Q: What does DD-r2SCAN give for a Si monovacancy next to Sc on the Si site in 4H-SiC (Si(k) and Si(k) sites, total magnetization 1 μ_B (q = 0) and 2 μ_B (q = -1)) (remark: the same atoms are lower as another defect; the spin is unsure; may be a broken-symmetry spin state; such values missed their lab check)?
A: The full width at half maximum of the emission band at 0 K for electron capture at charge 0 is 0.36 eV and the FWHM at 0 K of the luminescence from hole capture by a centre of charge -1 is 0.43 eV.